When KDyVCl6 in P-31c is calculated with r2SCAN+U+rVV10, the V site magnetic moment without 4f moments is 2.50 μ_B. When Er₂Mg in I4/mmm is calculated with DFT (r2SCAN), the Er site magnetic moment without 4f moments is 0.27 μ_B. When Ho₆CoBi₂ in P6̄2m is calculated with r2SCAN+rVV10, the Co site magnetic moment without 4f moments is 1.15 μ_B. When PrNpO₄ in R3̄m is calculated with DFT (r2SCAN), the Np site magnetic moment without 4f moments is 1.82 μ_B. When NdCu₃Ru₄O₁₂ in Im3̄ is calculated with r2SCAN+U, the Ru site magnetic moment without 4f moments is 1.02 μ_B. When SmCoB₅O₁₀ in P2₁/c is calculated with r2SCAN+U, the Co site magnetic moment without 4f moments is 2.63 μ_B. When SmMn(SeO₃)₂Cl in P1̄ is calculated with r2SCAN+U, the Mn site magnetic moment without 4f moments is 4.25 μ_B and the Cl site magnetic moment without 4f moments is 0.04 μ_B. When CsCl-type SmZn is calculated with DFT (r2SCAN), the Sm site magnetic moment without 4f moments is 0.08 μ_B. When TbCrO₄ in I4₁22 is calculated with r2SCAN+U, the Cr site magnetic moment without 4f moments is 0.80 μ_B. When double perovskite Sm₂CoMnO₆ is calculated with r2SCAN+U, the Co site magnetic moment without 4f moments is 2.53 μ_B and the Mn site magnetic moment without 4f moments is 2.75 μ_B. When Pr5GeSi2 in I4/mcm is calculated with DFT (r2SCAN), the Ge site magnetic moment without 4f moments is -0.06 μ_B. We ran r2SCAN+U on A-site-ordered perovskite SmCu₃Mn₄O₁₂ and found that its Cu site magnetic moment without 4f moments is -0.67 μ_B, its Mn site magnetic moment without 4f moments is 2.88 μ_B and its O site magnetic moment without 4f moments is -0.09 μ_B. We ran DFT (r2SCAN) on Ba₂NdIrO₆ in Fm3̄m and found that its Ir site magnetic moment without 4f moments is 0.87 μ_B and its O site magnetic moment without 4f moments is 0.12 μ_B. We ran DFT (r2SCAN) on Sr₂HoReO₆ in Fm3̄m and found that its Re site magnetic moment without 4f moments is 0.91 μ_B and its O site magnetic moment without 4f moments is 0.03 μ_B. We ran DFT (r2SCAN) on NdCdTl in P6₃/mmc and found that its Nd site magnetic moment without 4f moments is 0.14 μ_B.